First-principles data

Q: What does DFT-PBEsol give for the rhombohedral AgCo2Ir(11-20) surface (R-3m) (6.6 Å thick layer)?
A: The DOS near E_F (about ±0.2 eV) is 1.059 states/eV per atom, the spin polarization near the Fermi level is -33.39 % and the maximum local spin moment is 1.857 μ_B.

Q: What does DFT-HSE06 give for the tetragonal Li2KF3(100) surface (I4/mmm) (5.6 Å thick layer)?
A: The specific surface energy is 0.42 J m⁻².

Task: estimate the revTPSS result for a neutral Al-on-Cu antisite defect (next to 6 Al and 8 Cu) in rhombohedral Al3Cu4 (R-3) (28-site supercell).
Answer: DOS near E_F (about ±0.4 eV) 0.261 states/eV per atom

Task: estimate the DFT-PBEsol result for a neutral vacancy on the Al sublattice (site 2 of 2) in tetragonal Al5W2 (P4/mbm) (42-atom simulation cell, W-rich chemical potentials) (remark: doubtful: a label or description may not fit the structure that was computed).
Answer: formation energy E_f 1.81 eV

Q: What does DFT-PBEsol give for B1 NbC?
A: The cell parameter a is 4.448 angstrom, the crystallographic density D_x is 7.917 g/cc, the mean NN distance is 2.224 angstrom and the average distance d_avg from Nb to the 6 nearest atoms is 2.224 angstrom.
In experiments on it, a = 4.47 Å (fcc, 298 K) and the density is 7.82 g/cm³ (cubic, 298 K).

Q: What does r²SCAN+D3(BJ)-ATM give for a neutral Hg-on-Se antisite (site 2 of 2) in Hg3SeTe2 (P3m1) (36-atom cell, from the pure elements) (remark: doubtful: it includes the strain energy of another functional's geometry)?
A: The formation energy E_f is 1.60 eV.

Task: estimate the WC result for the orthorhombic TlCs2Sb(010) surface (Imm2) (9.4 Å thick layer).
Answer: specific surface energy 0.28 J m⁻²

Q: What does HSE03 give for the tetragonal In4Rh5Mn(110) surface (P4/mmm) (4.5 Å thick layer) (remark: doubtful: it includes the strain energy of another functional's geometry)?
A: The specific surface energy is 1.45 J m⁻².